Calculated properties

With r2SCAN shifted to the HSE06 gap, we obtain for GdGaGe₂O₇ (space group P2₁/c, monoclinic) an onset of direct absorption at 1 per μm of 5.27 eV, a theoretical onset above band gap of 0.30 eV, an onset of direct absorption at 10 per μm of 6.11 eV, a direct absorption at 589 nm of 0.00 per μm and an efficiency of an ideal solar cell 0.5 μm thick by direct absorption of 0.0 %.
With r2SCAN shifted to the HSE06 gap, we obtain for CsRbTiO₃ (cesium rubidium titanium oxide) (space group C2/c, monoclinic) an onset of direct absorption at 1 per μm of 5.38 eV, a theoretical onset above band gap of 0.00 eV, an onset of direct absorption at 10 per μm of 5.49 eV, a direct absorption at 589 nm of 0.00 per μm and an efficiency of an ideal solar cell 0.5 μm thick by direct absorption of 0.0 %.
With r2SCAN+rVV10 shifted to the HSE06 gap, we obtain for C14H10ClN3S2 (space group P21) an onset of direct absorption at 1 per μm of 3.84 eV, a theoretical onset above band gap of 0.01 eV, an onset of direct absorption at 10 per μm of 3.85 eV, a direct absorption at 589 nm of 0.00 per μm and an efficiency of an ideal solar cell 0.5 μm thick by direct absorption of 0.2 %.
With r2SCAN+U shifted to the HSE06 gap, we obtain for MgMnAs₂O₇ (space group P2₁/c, monoclinic) an onset of direct absorption at 1 per μm of 4.74 eV, a theoretical onset above band gap of 1.10 eV, an onset of direct absorption at 10 per μm of 5.98 eV, a direct absorption at 589 nm of 0.00 per μm and an efficiency of an ideal solar cell 0.5 μm thick by direct absorption of 0.0 %.
Calculations on CoCrO4·H2O (space group C2/c) with r2SCAN+U shifted to the HSE06 gap yield an onset of direct absorption at 1 per μm of 2.97 eV, a theoretical onset above band gap of 0.19 eV, an onset of direct absorption at 10 per μm of 3.13 eV, a direct absorption at 589 nm of 0.00 per μm and an efficiency of an ideal solar cell 0.5 μm thick by direct absorption of 4.6 %.
Calculations on ThGeO₄ (thorium orthogermanate) (space group I4₁/amd, tetragonal) with r2SCAN shifted to the HSE06 gap yield an onset of direct absorption at 1 per μm of 6.10 eV, a theoretical onset above band gap of 0.28 eV, an onset of direct absorption at 10 per μm of 7.04 eV, a direct absorption at 589 nm of 0.00 per μm and an efficiency of an ideal solar cell 0.5 μm thick by direct absorption of 0.0 %.
With r2SCAN shifted to the HSE06 gap, we obtain for Pm2(CN2)S2 (space group C2/m) (remark: 4f levels left out) an onset of direct absorption at 1 per μm of 3.96 eV, a theoretical onset above band gap of 0.19 eV, an onset of direct absorption at 10 per μm of 4.13 eV, a direct absorption at 589 nm of 0.00 per μm and an efficiency of an ideal solar cell 0.5 μm thick by direct absorption of 0.1 %.
With r2SCAN shifted to the HSE06 gap, we obtain for Ge(TeO3)2 (space group P21/c) an onset of direct absorption at 1 per μm of 5.45 eV, a theoretical onset above band gap of 0.07 eV, an onset of direct absorption at 10 per μm of 5.54 eV, a direct absorption at 589 nm of 0.00 per μm and an efficiency of an ideal solar cell 0.5 μm thick by direct absorption of 0.0 %.